r2SCAN+rVV10 gives La2NiN2 [I4/mmm] a formation energy of -1.3 eV per atom.
PBEsol predicts that LaBeB3O7 [Pc] has a formation energy of -2.9 eV per atom.
r²SCAN gives NaLaSn2Se4 [Fmm2] a formation energy of -1.2 eV per atom.
Boltzmann equation in r2SCAN gives Mg2PtO4 [Imma] (temperature: 300, grain: 20) a mean lattice thermal conductivity at 300 K by the Boltzmann equation in r2SCAN of 43.73 W/(m K), a lattice thermal conductivity in its worst direction at 300 K by the Boltzmann equation in r2SCAN of 30.67 W/(m K), a ratio of the best direction's lattice thermal conductivity to the worst's at 300 K by the Boltzmann equation in r2SCAN of 2.23, a mean width of the phonons, as a share of their frequency, at 300 K by the Boltzmann equation in r2SCAN of 0.6 %, a share of the lattice thermal conductivity that is tunnelling between modes at 300 K by the Boltzmann equation in r2SCAN of 1 % and a lattice thermal conductivity in r2SCAN at 300 K in grains of 20 nm of 8.4 W/(m K).
r2SCAN, from the optical spectrum gives HfN6 [P63/m] a plasma energy of the free electrons of 2.07 eV.
HSE06 predicts that BeAs2O6 [C2] has a calculated least direct gap of 5.29 eV.
isotropic Eliashberg theory in r2SCAN predicts that RaAgO2 [P4/mmm] has a superconducting temperature by isotropic Eliashberg theory in r2SCAN of 0.3 K.
an independent-particle absorption spectrum (r2SCAN, shifted to HSE06's gap) predicts that InBF4 [Pnma] has a birefringence at 589 nm of 0.010, a refractive index at 589 nm of 1.64 and a calculated height of the onset of absorption above the band gap of 0.15 eV.
r2SCAN+rVV10 predicts that SrAgO2 [P4/mmm] has a volume of 15 Å³ per atom.
r²SCAN gives KNaTiO3 [C2/c] a static dielectric constant of 10.
a calculation of effective masses (r2SCAN on HSE06's structure, without spin-orbit coupling) predicts that beta-TeO2 has a distance from the holes' edge to the other spin's of 0.00 eV.
a constant relaxation time in PBEsol with spin-orbit coupling predicts that Li2TbTl [Fm-3m] (temperature: 300, doping: 20) has a Seebeck coefficient with 10²⁰ electrons per cm³ at 300 K from the bands alone of -20 μV/K and a Seebeck coefficient with 10²⁰ holes per cm³ at 300 K from the bands alone of -19 μV/K.